* Mg5 Ta3 Zr1 (Imm2): AM05 electronic DOS in a window of about ±0.4 eV centered on the Fermi energy 0.599 states/eV per atom